Simulation summary

formula	symmetry	theory	imaginary part of the dielectric constant due to interband transitions at 0.5 eV	imaginary part of the dielectric constant due to interband transitions at 0.75 eV	imaginary part of the dielectric constant due to interband transitions at 1 eV	imaginary part of the dielectric constant due to interband transitions at 1.25 eV	imaginary part of the dielectric constant due to interband transitions at 1.5 eV	imaginary part of the dielectric constant due to interband transitions at 2 eV
AuSnTe3	P-1, #2	r2SCAN+rVV10	7.7	18	21	21	15	13